Calculated properties

Within DFT (r2SCAN), the recoil ejection of Hf from the surface of hydroxylated monoclinic HfO2(001), with 7.6 bridging OH per nm², then modified (OH replaced by F: 0.9 per nm²) (Hf launched straight out along the surface normal, 5×Hf-O + 1×Hf-F bonds, 1.75 Å under the highest atom, A = 1.06 nm², T = 0 K) (remark: not checked against measurements) is found to have an unrelaxed removal energy of neutral Hf (all atoms fixed) of 25.05 eV.
Within r²SCAN+rVV10 on r²SCAN geometries, the recoil ejection of SiHBr from the surface of initially clean asymmetric-dimer Si(100)-p(2×2) with HBr added to a coverage of 5.1 × 10¹⁴ cm⁻² (T = 0 K, supercell area 1.18 nm², outward normal recoil of the whole SiHBr species, with its Si atom 2.12 Å deeper than the topmost atom and 2 Si–Si bonds to the surface) (remark: the same calculation in r2SCAN missed its lab check on differences between elements' cohesive energies) is found to have an energy to remove a neutral SiHBr fragment to infinity without any relaxation of 4.60 eV.